DFT results

## In2Ti9Zn [P4/mmm], neutral Zn-on-In antisite defect (Zn_In), supercell size: 24 atoms
EV93 results
density of states within about 0.4 eV of the Fermi energy: 1.277 states/eV per atom

## NiPtSi2 [Pmn21]
optB86b-vdW results
density of states within about 0.4 eV of the Fermi energy: 0.291 states/eV per atom

## AsCNbTi [P-3m1], neutral C-on-As antisite defect (C_As), supercell size: 32 atoms
r²SCAN+rVV10 results
density of states within about 0.4 eV of the Fermi energy: 0.289 states/eV per atom

## La2Au3AgAl4 [P-4m2]
GAM results
density of states within about 0.4 eV of the Fermi energy: 0.621 states/eV per atom

## Co4Fe3 [R-3m], neutral Fe vacancy (V_Fe) (next to 7 Co and 1 Fe), supercell size: 28 atoms
PBEsol results
density of states within about 0.4 eV of the Fermi energy: 0.863 states/eV per atom
spin polarisation of the electronic states near the Fermi level: -54.62 %
total magnetic moment per cell: 56.29 Bohr magnetons
maximum site-projected spin moment: 2.742 Bohr magnetons

## Sc3PdO [Cmcm], S substituting for O, 1 in 6
r²SCAN results
density of states within about 0.4 eV of the Fermi energy: 0.767 states/eV per atom

## CNb2P [P63/mmc], neutral Nb vacancy (V_Nb), supercell size: 32 atoms
r²SCAN results
density of states within about 0.4 eV of the Fermi energy: 0.273 states/eV per atom

## Hf3Se8Ta [P-3m1], neutral Hf vacancy (V_Hf) (site 2 of 2), supercell size: 36 atoms
optB88-vdW results
density of states within about 0.4 eV of the Fermi energy: 0.446 states/eV per atom

## BCoNi [Fdd2], Ga replacing Co (Ga_Co), 1-in-8 replacement
HSE06 results
density of states within about 0.4 eV of the Fermi energy: 0.368 states/eV per atom

## PtPd5As [P4/mmm]
PBEsol results
density of states within about 0.4 eV of the Fermi energy: 0.853 states/eV per atom

## SnTi8 [I4/mmm]
LDA results
density of states within about 0.4 eV of the Fermi energy: 1.344 states/eV per atom

## Ga3Ge2RuSc3 [P31m], neutral Sc interstitial (Sc_i), supercell size: 54 atoms
HSE06 results
density of states within about 0.4 eV of the Fermi energy: 0.236 states/eV per atom